Simulation summary

Task: estimate the DFT-PBEsol result for Mo1 N2 Ta1 (space group P3m1, No. 156) (remark: without LO-TO splitting).
Answer: highest-frequency Γ mode without LO–TO splitting 714 cm-1

When C (diamond, Fd-3m) is measured, the highest zone-centre phonon is 1332 cm⁻¹ (single crystal, Raman).
Task: estimate the DFT (LDA) result for C (space group R-3m, No. 166) (remark: without LO-TO splitting).
Answer: highest-frequency Γ mode without LO–TO splitting 1624 cm-1

Task: estimate the DFT-PBE result for Li4PCl (space group R-3m) (remark: without LO-TO splitting).
Answer: highest-frequency Γ mode without LO–TO splitting 489 cm-1

Q: What does EAM (force field) give for Ag2 Co1 Cu1 (space group P4mm, No. 99) (remark: without LO-TO splitting)?
A: The highest-frequency Γ mode without LO–TO splitting is 238 cm-1.